1. zincblende GaAs (space group F-43m): GGA-PBE formation enthalpy -0.35 eV per atom; vs expt.: formation enthalpy = -71 kJ/mol (298 K)